DFT results

Hg2FeF5 (I-4, #82)
functional: r²SCAN
density: 5.09 g/cm³
energy above competing phases: 190 meV/atom
cohesive energy: 3.05 eV/atom

Cs2Mn5O9 (P-3m1)
functional: GGA-PBEsol
density: 5.42 g/cm³

NiFe5O8 (R-3m, #166)
functional: r²SCAN
density: 5.35 g/cm³
energy above competing phases: -6 meV/atom
cohesive energy: 5.24 eV/atom
states at Fermi level: 0.35 per eV per atom

ThIr (Pnma, #62)
functional: r²SCAN
density: 14.97 g/cm³
energy above competing phases: 27 meV/atom
cohesive energy: 7.60 eV/atom
states at Fermi level: 0.58 per eV per atom

Li3CdZn2Sb3 (Imm2, #44)
functional: r²SCAN+rVV10
density: 5.26 g/cm³
energy above competing phases: 13 meV/atom
cohesive energy: 2.42 eV/atom

Lu3O4Br (Cmcm, #63)
functional: GGA-PBE
density: 8.35 g/cm³
energy above competing phases: 2 meV/atom
cohesive energy: 6.56 eV/atom

Rh2PtGa (I4/mcm)
functional: r²SCAN
density: 13.74 g/cm³
energy above competing phases: 24 meV/atom
cohesive energy: 5.24 eV/atom
states at Fermi level: 0.84 per eV per atom

(ClO2)OsF6 (Pmmn, #59)
functional: r²SCAN+rVV10
density: 4.35 g/cm³
energy above competing phases: 20 meV/atom
cohesive energy: 3.44 eV/atom